Formula	Space group	Theory	Result
Pu3NpRb4O12	I4/mmm	r2SCAN+U	shortest Np–O bond length 2.07 angstrom; shortest Pu–O bond length 2.08 angstrom; shortest Rb–O bond length 3.05 angstrom
Al24Pt9Er4	P-1	r2SCAN	shear modulus of elasticity 86.9 GPa; modulus of elasticity 215 GPa; Poisson's ratio (μ) 0.24; mass per unit volume 8.21 g/cm3; bulk modulus of elasticity 136 GPa; Ranganathan–Ostoja-Starzewski anisotropy index 0.05